clean (110) facet of W, tetrakis(ethylmethylamido)hafnium adsorbed on a full inhibitor layer of pyridine (bound by pyridine → C5H4N* + ½ H2; 4.7 per nm²), 1.48 nm² cell, gas at 10 Pa by transition-state theory on rev-vdW-DF2//r2SCAN+rVV10 (remark: not checked against measurements; with estimated vibrations) -> log10 of the equilibrium site occupancy (fraction of sites) by the intact molecule at 250 °C, neglecting reactions -11.5